Simulation summary

ZrMnGe, (001) film, about 14 Å thick (on the ordered crystal's own axes) by r2SCAN -> average DOS within approximately ±0.2 eV of the Fermi level 0.615 states/eV per atom, DOS spin polarization near EF -15.63 %, maximum spin magnetic moment on a single atom 2.735 μ_B
rhombohedral Nb₃V₃Pt₂ (10-10) surface (R32, no. 155), 10.1 Å thick film by HSE06 -> average DOS within approximately ±0.2 eV of the Fermi level 0.743 states/eV per atom
trigonal Ba₃HfTi₂O₉ (P-3m1, no. 164), Ga(Ti), 1 out of 6 by r2SCAN+D3(BJ) -> maximum spin magnetic moment on a single atom 0.056 μ_B
LaCuIn (P-62m), (10-10) surface, 19.3 Å film by AM05 -> work function φ 2.15 eV
tetragonal RbMnSe₂ (100) surface (I-4m2, no. 119), 5.9 Å thick film by vdW-DF-cx (remark: doubtful: the smearing may have much effect on the result) -> magnetization M 0.99 μ_B/atom
Cd6Te4SSe (Cm) by PET-OMat-S (machine-learned potential) -> Voigt–Reuss–Hill shear modulus 13.39 GPa, aggregate Young's modulus Y (VRH) 35.95 GPa, max. Γ phonon freq. (computed cell) 234.2 cm^-1, excess enthalpy over a mechanical mixture of Cm Cd₆S₅Se and Cm Cd₆Te₅Se 10.89 meV/atom, Voigt-Reuss-Hill Poisson ratio ν_VRH 0.342, longitudinal wave velocity of the polycrystalline aggregate 3.224 km s⁻¹
monoclinic MnAu₈Cu₂ (001) surface (C2/m, no. 12), 12.1 Å thick film by HSE06 -> theoretical band gap Eg 0.00 eV
ZnInNO (Pca21), (100) surface, 5.9 Å film by HSE06 -> theoretical band gap Eg 1.75 eV
rhombohedral GaSb (11-20) surface (R-3m, no. 166), 8.7 Å thick film by r2SCAN -> nearest-neighbor distance averaged over all atoms 2.545 Å, film thickness measured between the outermost atomic centers 7.120 Å, minimum distance between any two atoms 2.462 Å
rhombohedral Sc₄IrCu₂Zn (10-10) surface (R-3m, no. 166), 4.0 Å thick film by PBEsol -> work function φ 3.24 eV
Mg2Cd3Se3Te2 (R3m), (11-20) surface, 8.8 Å film by LDA -> E_vac − E_VBM 5.81 eV
tetragonal LaAu₂In₂ (I4/mmm, no. 139) by vdW-DF2 (remark: doubtful: it includes the strain energy of another functional's geometry) -> formation enthalpy -0.37 eV per atom
HfZr5C5 (P-1), neutral Zr vacancy (site 3 of 3), 33-atom cell by r2SCAN -> average DOS within approximately ±0.4 eV of the Fermi level 0.269 states/eV per atom
CuAl2-type FeSn₂ by HSE06 (remark: not the ground state) -> average DOS within approximately ±0.4 eV of the Fermi level 0.330 states/eV per atom, DOS spin polarization near EF -0.41 %, maximum spin magnetic moment on a single atom 2.863 μ_B [experiment: ordered moment = 1.6 μB (tetragonal, for Fe, neutron diffraction)]
trigonal TaWGe (P31m, no. 157) by r2SCAN+SOC -> average DOS within approximately ±0.4 eV of the Fermi level 0.368 states/eV per atom
cubic YAgCuIn (F-43m, no. 216), neutral Cu(Ag), calculated in a cell of 32 atoms by PBEsol -> average DOS within approximately ±0.4 eV of the Fermi level 0.372 states/eV per atom